First-principles data

Calculations on the tetragonal GaTi₄Si₇(118) surface (space group I4̄m2) with r2SCAN meta-GGA yield a surface energy of 1.74 J/m2.